| Formula | Symmetry | System | Method | Lattice parameter along the a axis [Å] | Lattice parameter c [Å] | Mass density [g cm⁻³] | Average nearest-neighbor distance ⟨d_NN⟩ [Å] | Minimum first-shell distance around In [Å] | Longest In–X distance (X = first-shell neighbor) [Å] |
|---|---|---|---|---|---|---|---|---|---|
| Sc2InSe | R-3m | +1.5% uniaxial strain along [11-20] | r2SCAN | 3.697 | 22.70 | 5.210 | 2.778 | 3.029 | 3.033 |